| compound | theory | mean O 1s core-level binding energy from core-hole calculations [eV] | range of O 1s core-level binding energies across sites [eV] |
|---|---|---|---|
| double perovskite Ba2MnMoO6 | r²SCAN, with a core hole | 529.19 | 0.00 |